With r²SCAN+D3(BJ), we obtain for a 2D form of ordered MoS1.4Se0.2Te0.4 (Cm, No. 8) (1 layer) a formation energy per atom of -0.79 eV/atom.

Calculations on La2Cr2CSi2 (I4/mmm, No. 139) with DFT (PBEsol) yield a formation energy per atom of -0.48 eV/atom.

With HSE06 hybrid DFT, we obtain for Ga7BAs4Sb4 (Amm2, No. 38) a formation energy per atom of -0.23 eV/atom.

Calculations on a 2D form of PtV2Te6 (C2/m, No. 12) (1 layer) with HSE06+D3(BJ) (remark: doubtful: it includes the strain energy of another functional's geometry) yield a formation energy per atom of -0.25 eV/atom.

Calculations on NbMoS4 (Pmmn) with r²SCAN+D3(BJ) yield a formation energy per atom of -1.15 eV/atom.

Calculations on Hg2Ge2P3As (C2) with DFT-LDA yield a formation energy per atom of 0.01 eV/atom.

With AM05, we obtain for Hf2NbZr3GeSi2 (Amm2) (remark: doubtful: it includes the strain energy of another functional's geometry) a formation energy per atom of -0.65 eV/atom.

Calculations on InGa3AsSb3 (R3m) with PET-OMat-S (machine-learned potential) yield a formation energy per atom of -0.14 eV/atom.